Simulation summary

r2SCAN meta-GGA gives the Sc/SiGe(110) metal-semiconductor junction an interface energy of -2.76 J m-2.
r2SCAN meta-GGA predicts that Nb3In on 6H-SiC(000-1) has an interface energy of 1.18 J m-2.
r2SCAN meta-GGA gives Pb on 4H-SiC(000-1) an interface energy of 2.08 J m-2.
r2SCAN meta-GGA predicts that the CuGa2/AlGaAs2(001) metal-semiconductor junction has an interface energy of 0.83 J m-2.
r2SCAN meta-GGA gives the ScSi/Si(001) metal-semiconductor junction, with Bi segregation an interface energy of 1.20 J m-2.
r2SCAN meta-GGA gives Pt on Ga2AsP(001) an interface energy of -1.53 J m-2.
r2SCAN meta-GGA gives the Ta2B/SiGe(110) metal-semiconductor junction an interface energy of 1.16 J m-2.
r2SCAN meta-GGA predicts that the ScNi2Ga/6H-SiC(000-1) metal-semiconductor junction has an interface energy of 1.30 J m-2.
r2SCAN meta-GGA predicts that the TiCr2/ZnTe(110) metal-semiconductor junction has an interface energy of 0.77 J m-2.
r2SCAN meta-GGA gives the V3B2/4H-SiC(0001) metal-semiconductor junction an interface energy of 2.70 J m-2.
r2SCAN meta-GGA predicts that the PtSn/Ge(111) metal-semiconductor junction has an interface energy of 0.29 J m-2.
r2SCAN meta-GGA gives the AuCu3/6H-SiC(000-1) metal-semiconductor junction an interface energy of 1.62 J m-2.